Computed values

According to SevenNet-l3i5+D3(BJ) (machine-learned potential), ordered Mg0.25Zn0.75O (space group Pm-3m, No. 221) has a ΔH_mix relative to MgO (Fm-3m) and ZnO (Fm-3m) of 0.725 meV atom⁻¹.
At the MACE-MPA-0 (machine-learned potential) level, ordered Mg0.5Zn0.5O (space group P4/mmm, No. 123) shows a ΔH_mix relative to MgO (Fm-3m) and ZnO (Fm-3m) of -9.111 meV atom⁻¹.